Calculated properties

gas-phase dissociative ionization e⁻ + ZrCp(NMe2)2 → ZrCp(NMe2) + NMe2⁺ + 2 e⁻ by B2GP-PLYP-D3(BJ)//ωB97X-D3(BJ) (remark: not checked against measurements; a ground state's spin is unsure; the ion is taken intact, though it has a lower isomer) → E_th (thermochemical, 0 K) 12.75 eV
BAs [F-43m, cubic], shear plane (111), shear direction [11-2], remaining stresses zero by RPBE (remark: the same calculation in r2SCAN missed its lab check; another distortion may set in much earlier) → ideal shear strength (first maximum of the true stress) 18.3 GPa
ScRh3 [Pm-3m] by r2SCAN + spin-orbit coupling (remark: not checked against measurements) → electron-phonon coupling parameter 0.454, transport e-ph coupling strength λ_tr 0.484, Allen-Dynes logarithmic average phonon frequency 17.5 meV
gaseous CHF3, name: trifluoromethane by binary-encounter-Bethe (BEB) theory on Hartree-Fock orbitals with an ωB97M-V threshold (remark: its ionization threshold is unsure) → maximum total electron-impact ionization cross section 4.66 Å²
AlAs [F-43m, cubic], intrinsic SF on (111) by HSE06 on r2SCAN geometries → change in electron potential energy across the fault in the direction of the cation face 0.052 eV
isolated neutral Na–Re atom pair, lowest-energy electronic state found by scalar-relativistic r2SCAN → energy spacing of the two most stable electronic configurations identified at an interatomic distance of 0.25 Å 0.82 eV, energy spacing of the two most stable electronic configurations identified at an interatomic distance of 0.35 Å 0.93 eV, energy spacing of the two most stable electronic configurations identified at an interatomic distance of 0.4 Å 0.52 eV, energy spacing of the two most stable electronic configurations identified at an interatomic distance of 0.45 Å 0.20 eV, energy spacing of the two most stable electronic configurations identified at an interatomic distance of 0.5 Å 0.09 eV, energy spacing of the two most stable electronic configurations identified at an interatomic distance of 0.7 Å 0.86 eV
hydroxylated α-cristobalite SiO2(101) (single silanols, 4.9 OH/nm²), C atom (in C8H19N2OW; bonded to N and 3 C; one of 2 alike) of the adsorbed product of the step O-W(NtBu)2(NMe2)* + H2O → O-W(NtBu)2(OH)* + HNMe2 (earlier: W(NtBu)2(NMe2)2 binds at O-H and loses NMe2 as HNMe2), areal coverage of 0.61 per square nanometer by PBEsol ΔSCF on r2SCAN+rVV10 geometries (remark: not checked against measurements; the product may have lower forms) → core-level C 1s binding-energy shift (relative to C bonded to N and 3 C in gaseous W(NtBu)2(NMe2)2) 0.12 eV
amorphous In-Ga-Zn oxide (In:Ga:Zn = 10:1:1), O atom (bonded to 3 In and 1 Zn at 1.95 to 2.43 Å), defect-free, quenched sample 3 by LAK on r2SCAN geometries (remark: such values missed their lab check; a learned potential made the glass) → C_Q(¹⁷O) 2.92 MHz
gas-phase dissociative ionization e⁻ + GaMe(OH) → GaMe + OH⁺ + 2 e⁻ by r2SCAN-D4//ωB97X-D3(BJ) (remark: not checked against measurements) → E_th (thermochemical, 0 K) 16.04 eV
process e⁻ + SbCl2(NCO) → SbCl2⁻ + NCO (DEA, gas phase) by CCSD(T)//ωB97X-D3(BJ) (remark: not checked against measurements; a ground state's spin is unsure) → E_th (thermochemical, 0 K) 1.52 eV
Co on the Al sublattice at the Σ5 (210)[001] symmetric tilt GB of Cu3Au-type Al3Sc, replacing aluminum 1.3 Å from the grain-boundary plane, one solute atom for every 1.12 nm² by DFT-r2SCAN (remark: not checked against measurements) → solute binding energy relative to a substitutional site in bulk Al3Sc, negative if bound -0.46 eV
NiCp2 adsorbed on bare CoSi2(111), ending in a Si-Co-Si trilayer, molecular adsorption, coverage 0.91 nm⁻² by r2SCAN+rVV10 (remark: partly dissociated, with a bond stretched by over 18%) → E_def(surface) 0.27 eV, adsorbate deformation energy 3.29 eV, interaction energy of the strained adsorbate and surface in the distortion/interaction analysis -4.90 eV, E_ads,nl (nonlocal dispersion part of the adsorption energy) -0.75 eV
gas-phase bond fission of InOI yielding InO + I by ωB97M-V//ωB97X-D3(BJ) (remark: not checked against measurements) → bond dissociation energy at 0 K 1.98 eV
isolated neutral Ge–Xe atom pair, lowest-energy electronic solution found, vs. two non-interacting atoms by scalar-relativistic PBE0 (remark: not checked against measurements) → interaction energy ΔE_int at 2.2 Å 2.037 eV, interaction energy ΔE_int at 2.4 Å 0.777 eV, interaction energy ΔE_int at 2.6 Å 0.197 eV, interaction energy ΔE_int at 2.8 Å -0.045 eV, interaction energy ΔE_int at 3 Å -0.124 eV
NH2/NH-terminated β-Si3N4(0001) (6.0 NH2 nm⁻², 6.0 NH nm⁻²), band of the symmetric C-H stretch of CH2 bonded to C and Si (one mode per cell) at the reacting site after the step N-H* + Si(nPr)Cl3 → N-Si(nPr)Cl2* + HCl, simulation cell of 1.5 nm² by DFT-PBEsol (remark: such values missed their lab check in r2SCAN+rVV10; the product may have lower forms) → harmonic vibrational wavenumber ν̃ 2924 cm-1
ZrBi2 [Pnnm, orthorhombic], after r2SCAN structural relaxation, unit cell with c < a < b by DFT-HSE06 (remark: without dispersion, so weakly bound layers or chains may lie too far apart) → ballistic-limit conductance per cross-sectional area, current crossing the (001) plane 0.0863 ×10¹⁵ S/m², ballistic-limit conductance per cross-sectional area, current crossing the (100) plane 0.0633 ×10¹⁵ S/m², ballistic-limit conductance per cross-sectional area, current crossing the (010) plane 0.101 ×10¹⁵ S/m², ballistic-limit conductance per cross-sectional area, current crossing the (110) plane 0.0757 ×10¹⁵ S/m², ballistic-limit conductance per cross-sectional area, current crossing the (101) plane 0.0842 ×10¹⁵ S/m², ballistic-limit conductance per cross-sectional area, current crossing the (011) plane 0.0882 ×10¹⁵ S/m²